Computed values

According to GGA-PBEsol, TaCo4Cu (space group F-43m) has a density of states within about 0.2 eV of the Fermi level of 1.341 states/eV per atom, a spin polarisation near the Fermi level of -53.23 %, a shear modulus (Hill average) of 102.1 GPa, a Young's modulus (Hill average) of 268.8 GPa, an elastic constant C11 of 366.3 GPa and an elastic constant C12 of 181.6 GPa. According to rVV10, C2MgN2Se2 (space group P21/c) (at 4.5 GPa) (remark: doubtful) has a mean electron mass of 1.21 electron masses. At the r2SCAN meta-GGA level, PbSi8C (space group R3m) shows a volume of 19.7 Å³ per atom. At the HSE06+D3 level, Si2H8N2 (space group P21/c) shows a calculated band gap of 4.07 eV. According to DFT-LDA, ordered Sc0.5Al0.25Ga0.25N (space group Pm) (at 5 GPa) has a calculated smallest direct gap of 1.693 eV. At the PET-MAD-S 1.6 (machine-learned potential) level, ordered Ba0.5Ca0.5Al2Se2Te2 (space group C222) shows an energy of formation of -1.22 eV per atom. According to r2SCAN meta-GGA, KAc2OsSe6 (space group Fm-3m) has a density of states within about 0.2 eV of the Fermi level of 0.316 states/eV per atom, a spin polarisation near the Fermi level of -70.52 % and a largest spin moment on one atom of 1.626 μB. According to GGA-PBEsol, CsFeI3 (space group P63/mmc) (non-spin-polarized) has a calculated smallest direct gap of 0.271 eV.